First-principles data

formula, symmetry, case, functional, remark, ⁷³Ge Fermi contact hyperfine interaction [MHz], ⁷³Ge dipolar hyperfine constant T (A∥ = a_iso + 2T) [MHz]
diamond-cubic Ge, Fd-3m, "Cd on Ge's site, at the measured lattice, charge 0, spin 1, about C3v symmetry, nucleus: Ge with 4 Ge at 2.44 to 2.46 Å, 2.44 Å from the atom with the most spin, mean of 6 alike", HSE06, probably depends on the cell's size; sensitive to the k-mesh; the isotropic part lacks core polarization, 0.28, -0.99